We ran r2SCAN meta-GGA on P at the Σ13 (510)[001] symmetric tilt grain boundary in fcc Cu (substituting for Cu 2.2 Å from the boundary plane, one solute atom per 0.98 nm²) (remark: this method missed its lab check) and found that its segregation energy from a substitutional site in bulk Cu (negative if bound) is -0.37 eV. We ran r2SCAN+rVV10 on Ge at the coincidence interface of Cu(111) with two sheets of graphene (substituting on the most compressed Cu site, one solute atom per 0.66 nm², matched at 12:13 surface cells, rotated by 16.1°, graphene strained by -1.5% and -1.5%) (remark: not checked against measurements; an idealized interface, with no sites tried inside the graphene) and found that its segregation energy from a substitutional site in bulk Cu (negative if bound) is 0.15 eV.